r²SCAN+rVV10 gives C6H26As2Mn3N8S6 in P-1 a ∂E<sub>g</sub>/∂p of -123 meV/GPa, a calculated V(dE_g/dV) of 2.58 eV, a calculated V(∂E<sub>g</sub>^dir/∂V) of 2.72 eV, a d ln μ/d ln V of the magnetic moment μ of 0.03 and a bulk modulus (K) of 21.0 GPa.
r²SCAN predicts that B2 O6 Sc1 Y1 in R-3 has a ∂E<sub>g</sub>/∂p of 29.7 meV/GPa, a calculated V(dE_g/dV) of -4.60 eV, a calculated V(∂E<sub>g</sub>^dir/∂V) of -4.60 eV and a bulk modulus (K) of 155 GPa.
r²SCAN predicts that As1 N1 Sr2 Zn1 in P2<sub>1</sub>/m has a ∂E<sub>g</sub>/∂p of -14.6 meV/GPa, a calculated V(dE_g/dV) of 0.81 eV, a calculated V(∂E<sub>g</sub>^dir/∂V) of -4.30 eV and a bulk modulus (K) of 55.4 GPa.
r²SCAN gives Zn2(PO4)(OH) in P-1 a ∂E<sub>g</sub>/∂p of 32.6 meV/GPa, a calculated V(dE_g/dV) of -2.29 eV, a calculated V(∂E<sub>g</sub>^dir/∂V) of -2.21 eV and a bulk modulus (K) of 70.2 GPa.